Calculated properties

| formula | space group | system | theory | remark | result |
|---|---|---|---|---|---|
| alpha-GaN | - | Mg dopant on a Ga site neighboring a Mg dopant on a Ga site (Mg_Ga–Mg_Ga), charge -1, spin 1/2, about Cs symmetry, nucleus: N with 3 Ga at 1.91 to 1.92 Å and 1 Mg at 2.06 Å, 3.2 Å from the atom with the most spin | DD-PBE0 on HSE06 geometries | - | isotropic part of the nitrogen-14 hyperfine tensor 4.83 MHz; axial part b of the ¹⁴N hyperfine interaction (A∥ = a_iso + 2b) 4.11 MHz; ¹⁴N nuclear quadrupole coupling constant -1.37 MHz; Voronoi spin population of the atom 0.076 electrons |
| hexagonal La2O3 | P-3m1 | Zn on La's site, charge 0, spin 1/2, about Cs symmetry, nucleus: La with 7 O at 2.32 to 2.84 Å, 5.28 Å from the atom with the most spin, mean of 2 alike | HSE06 | a lower, rearranged state exists; the isotropic part lacks core polarization | lanthanum-139 principal hyperfine constant closest to zero 1.30 MHz; middle eigenvalue of the ¹³⁹La hyperfine interaction tensor (ordered by absolute value) 1.31 MHz; principal ¹³⁹La hyperfine coupling of largest magnitude 3.75 MHz |
| Ge atom occupying an Ti site in amorphous Ti35Al15N50 | - | site-averaged | PBEsol on r2SCAN geometries | not checked against measurements; a learned potential made the glass; some hops don't start from their lowest state; only 2 sites gave a value; sites were chosen for an easy hop of the host's atom | attractive interaction energy with a neighbouring Ti vacancy (negative if repulsive) 0.24 eV; activation energy of the vacancy hop relative to that of Ti itself (difference in barriers minus vacancy binding) -0.64 eV |
| α-Ga2O3 (R-3c) with Al/(Al+Ga) = 6.25% (2.6×10²¹ cm⁻³) | - | neutral dopants on a regular lattice, r2SCAN cell of the dopant-free crystal, SOC off | LAK on r2SCAN geometries | not checked against measurements | calculated E_g (undoped host) 3.833 eV; calculated E_g between filled and empty bands (doped supercell, sampled k-points) 3.889 eV |
| TiN | Fm-3m | In migration by the vacancy mechanism, on N's site, paired with a vacancy of N | optB86b-vdW on r2SCAN geometries | not checked against measurements; an upper bound; activation energies built on it missed their lab check | migration energy for three-dimensional diffusion 3.20 eV; maximum saddle-point energy of the dopant-moving jumps, with the lowest dopant–vacancy pair as zero 1.57 eV |
| parallel bilayer of GaSe-type AlSe on HfSe2 in AbC CaaC stacking | - | site letters run upward, cations lowercase and anions uppercase, layers constrained to equal in-plane lattice constants | LDA | not checked against measurements | energy relative to AbC AbbA stacking 67.96 meV per unit cell; spacing of the atomic planes bounding the van der Waals gap 3.648 Å; Δφ (electrostatic potential in vacuum, above minus below) 168.4 mV |
| gaseous SnMe2I | - | name: iododimethyltin | binary-encounter-Bethe (BEB) theory on G0W0 levels//ωB97X-D3(BJ) | not checked against measurements | total electron ionization cross section at 8 eV 0.0133 Å²; total electron ionization cross section at 10 eV 0.566 Å²; total electron ionization cross section at 12 eV 2.18 Å²; total electron ionization cross section at 15 eV 4.68 Å²; total electron ionization cross section at 20 eV 8.88 Å²; total electron ionization cross section at 30 eV 13.8 Å² |
| cubic BAs | F-43m | Ag on B's site | r2SCAN | - | net atomic charge of Ag from Bader analysis, defect charge state 0 -0.10 e; net atomic charge of Ag from Bader analysis, defect charge state -1 -0.14 e; net atomic charge of Ag from Bader analysis, defect charge state -2 -0.19 e |
| wurtzite OZn | P6_3mc, no. 186 | Zn vacancy neighboring an In dopant on a Zn site (V_Zn–In_Zn), lowest-energy structure taken separately for each charge | DD-r2SCAN | not checked against measurements | lowest principal value of the force dipole tensor at defect charge q = 0 (positive when it dilates the crystal) 1.9 eV; P_2 (q = 0), elastic dipole tensor eigenvalue with P_1 ≤ P_2 ≤ P_3 (positive for expansion) 8.4 eV; highest principal component of the elastic dipole tensor, P_max (charge state 0, positive for expansion of the host) 9.1 eV |
| ZnTe | F-43m | in tension along [110], other stresses relaxed | r2SCAN | - | length of the most stretched Zn–Te bond at 0% tensile strain 2.648 Å; length of the most stretched Zn–Te bond at 1% tensile strain 2.656 Å; length of the most stretched Zn–Te bond at 2.5% tensile strain 2.667 Å; length of the most stretched Zn–Te bond at 5% tensile strain 2.689 Å; length of the most stretched Zn–Te bond at 7.5% tensile strain 2.715 Å; length of the most stretched Zn–Te bond at 10% tensile strain 2.742 Å |
| reaction of HCl with the hafnium silicate model compound HfF3-OSi(OH)3 to break the Hf–O bond under aqueous conditions | - | via initial addition of the incoming ligand to the metal, 1 M etchant as a preformed complex, 3 added explicit waters | ωB97M-V/SMD//B3LYP-D4 | this method missed its lab check; includes the metal's uptake of water; the metal may hold too few waters; forms with a further bridge, which can be much lower, were left out | ΔE_elec of the reactant complex vs. separated reactants -145.9 kJ/mol; electronic energy change from the separated reactants to the first transition state (forming the Hf-Cl bond) -113.7 kJ/mol; electronic energy ΔE of intermediate 1 (bond unbroken, new ligand other than H₂O on the metal centre) with respect to the free reactants -141.9 kJ/mol; ΔE(TS2, H transfer) relative to separated reactants -133.0 kJ/mol; E_el(INT2) − E_el(separated reactants) with the bond intact and a new non-H2O ligand on the metal -137.1 kJ/mol; ΔE(TS3, Hf–O cleavage) relative to isolated reactants -121.9 kJ/mol |
| wurtzite AlN | - | N self-interstitial (N_i), overall spin moment 1 μB when the defect charge is -2, 0 μB when it is -3 | r2SCAN | one charge is never the lowest (negative U); such values missed their lab check | PL FWHM (0 K, hole capture, initial charge -3) 0.59 eV |
| Si(100)-(2×1), with one H on each dimer atom | - | reaction Si-H* + GaMe3 → Si-Me* + GaHMe2 (ligand's swap with surface hydrogen), 1.18 nm² cell | HSE06-D3(BJ)//r2SCAN+rVV10 | its k-points omit Γ, so the gap may be too wide | calculated thin-slab band gap including surface states before the reaction 2.12 eV; highest occupied orbital energy E_HOMO of the unreacted slab (vacuum level at zero) -5.50 eV; lowest unoccupied orbital energy of the unreacted slab on the vacuum scale -3.38 eV; calculated transition-state bandgap of the thin slab with surface states included 2.09 eV; calculated HOMO–LUMO gap of the thin slab after reaction (including surface states, any gaseous by-product removed) 2.11 eV; vacuum-aligned highest occupied eigenvalue of the slab in the final state without any gas-phase product -5.34 eV |
| added Ni atom in a-LaAlO3 | - | for q = 0, averaged over cells with only the lowest-energy site of each counted | HSE06 on r2SCAN geometries | not checked against measurements; a learned potential made the glass | solution energy (atomic Ni reference) -1.88 eV |
| near-interface iron interstitial in SiO2/Si(001) model 2 | - | 1.5 Å into the Si from interface 1, bonded to 4 O at charge +2, bonded to 6 Si at charge -2, Fermi level at the VBM of Si, against bcc Fe | r2SCAN | one site in one model; includes a wider rearrangement of the stack; not checked against measurements | formation energy, charge state -1 3.31 eV |
| reconstructed a-InGaZnO4 surface with OH, further modified with 5.2 HCl per nm² | - | recoil ejection of ZnCl from the surface, centre-of-mass kick of 4.243 eV on ZnCl along the outward normal, anchored by 1 Zn-O and 2 Zn-Cl bonds, Zn 1.47 Å under the highest atom, 1.16 nm² cell, 0 K, one trajectory, fragment defined as the kicked atoms plus attached ligands, excluding any that came off | r2SCAN molecular dynamics | a learned potential made the glass | drag-back force on the escaping fragment at 19.3 fs 2.07 eV/Å; drag-back force on the escaping fragment at 40.3 fs 2.38 eV/Å; drag-back force on the escaping fragment at 65.8 fs 2.13 eV/Å; drag-back force on the escaping fragment at 106.3 fs -0.10 eV/Å; drag-back force on the escaping fragment at 154.3 fs 1.01 eV/Å; drag-back force on the escaping fragment at 223.3 fs 0.10 eV/Å |
| clean (010) face of orthorhombic NiSi (Pnma, shortest axis b) | - | Cl atom (bonded to Si of the surface) of reacted NbCl5 (split into Cl3Nb (on Ni and Si), Cl (on Si) and Cl (on Ni and Si)), adsorbed at an areal density of 0.89/nm² | r2SCAN ΔSCF on r2SCAN+rVV10 geometries | not checked against measurements; the thin slab distorts; the surface is metastable, as it has a lower form; other products may be lower | ΔE_B(Cl 2p3/2) + Φ(adsorbate-free surface), relative to the average over 5 Cl bonded to Nb in gaseous NbCl5 -2.79 eV; initial-state part of the Cl 2p3/2 shift (relative to Cl bonded to Nb in gaseous NbCl5, a mean over 5 such atoms, after adding the adsorbate-free surface's work function) -0.87 eV; final-state (screening) part of the Cl 2p3/2 shift (relative to Cl bonded to Nb in gaseous NbCl5, a mean over 5 such atoms, after adding the adsorbate-free surface's work function) -1.92 eV |
| HfO2 | Pca21 | Sr on Hf's site next to Ta on Hf's site, charge -2, spin 1/2, about C1 symmetry, nucleus: Ta with 7 O at 1.90 to 2.30 Å, part of the defect and with the most spin | HSE06 | the electron may be partly the host's own | Voronoi spin population of the atom 0.713 electrons; atomic s spin population ρ_s (PAW sphere) 0.087 electrons; p-orbital spin population in the atom's PAW sphere 0.001 electrons; d contribution to the site's PAW-sphere spin magnetisation 0.704 electrons; f-projected spin magnetization within the atom's PAW sphere 0.001 electrons |
| isolated slab with 8 metal-atom layers built from bulk ferroelectric Pca21 ZrO2 in the (011) orientation | - | polar axis along c, 4 H2O adsorbed on each surface and 1 H⁺ transferred from the positive to the negative surface per 38 Å² cell | r2SCAN+rVV10 | not checked against measurements; some molecules are loosely bound and turn easily; sensitive to the arrangement of H; the k-mesh can miss a band edge | electron affinity (negative polarization face) 1.28 eV |
| hydrolytic Si-O cleavage of SiF3-OB(OH)2 (a cluster representing borosilicate glass) by aqueous acid (H3O⁺) | - | 3 added explicit waters, c(etchant) = 1 mol/L, along the associative path | LC-ωPBE-D3(BJ)/SMD//B3LYP-D4 | this method missed its lab check; probably too high, as the hydronium must stay beside the bond | log10 of the reaction rate per bond in 1/s from the Eyring equation at 25 °C with 1 M etchant 1.5 |
| amorphous In-Ga-Zn oxide (In:Ga:Zn = 1:4:1) | - | In atom (neighbours O at 2.03, 2.12, 2.12, 2.25 and 2.31 Å; nearest metal Ga at 2.99 Å; 2.46 Å from the defect) at an O vacancy (charge +2; the missing O was bonded to 3 In and 1 Ga; nearest metals In at 2.4 Å, In at 2.5 Å, In at 2.5 Å, Ga at 2.5 Å and Ga at 3.2 Å) | HSE06 ΔSCF on r2SCAN geometries | not checked against measurements; a learned potential made the glass; includes a lasting rearrangement of the glass; without the cell's charged background, about 0.2 eV higher per unit of positive charge | In 3d XPS binding energy shift vs. the mean over In atoms in the defect-free film 0.20 eV |
| B2Nb | P6/mmm, no. 191 | Si hopping between interstitial positions | PBEsol on r2SCAN geometries | not checked against measurements | migration energy in the (001) plane 3.36 eV; upper limit on the migration energy for diffusion in all three dimensions 3.36 eV; solution energy at the highest saddle point, relative to bulk Si 11.06 eV; true interstitial energy above the ground-state configuration on a host lattice site 2.88 eV; migration barrier for purely interstitial diffusion, without occupying a host lattice site 0.50 eV |
| amorphous In-Ga mixed oxide with a molar In-to-Ga ratio of 2:1 | - | O atom (of a hydroxyl; neighbours In at 2.18 Å (which has 6 O), Ga at 2.24 Å (6 O), In at 2.25 Å (6 O); H at 0.979 Å; 0.98 Å from the defect) at interstitial H (charge +1; as a hydroxyl; nearest metals Ga at 2.6 Å, In at 2.7 Å, In at 2.8 Å, In at 2.8 Å and Ga at 3.1 Å), 1 eV line broadening, absolute energy scale set by the measured peak of ZnO | LAK with a full core hole on r2SCAN geometries | not checked against measurements; a learned potential made the glass | O K-edge XANES peak cross-section (only peak) 1.46 Mb |
| reaction HCl* + O* → OH* + Cl* on Al/Cu-terminated η2-CuAl(001) (axes b < c < a) | - | - | rev-vdW-DF2 | this method missed its lab check | ΔE‡ from the separately adsorbed reactants 0.09 eV |